According to r2SCAN meta-GGA, CaCu5-type lanthanum pentanickel has a crystal elongation from the Wulff construction of 1.09, a flatness of the Wulff construction of 1, a percentage area of the main crystallographic form in the equilibrium habit of 33 %, a ⟨γ⟩_Wulff of 1.87 J/m^2, an E_f of a 5 nm nanoparticle of -0.034 eV atom⁻¹ and an equilibrium morphology sphericity of 0.97.

At the r2SCAN meta-GGA level, Ti5VC5 [C2/m] shows a crystal elongation from the Wulff construction of 1.09, a flatness of the Wulff construction of 1.078, a percentage area of the main crystallographic form in the equilibrium habit of 36 %, a ⟨γ⟩_Wulff of 1.78 J/m^2, an E_f of a 5 nm nanoparticle of -0.677 eV atom⁻¹ and an equilibrium morphology sphericity of 0.80.